Within MS-B86bl, C3 Ge1 Si4 (space group Pmm2) (biaxial ε∥ = +1%, (001) plane) (remark: doubtful) is found to have a strain-induced change in total energy of 2.249 meV/atom.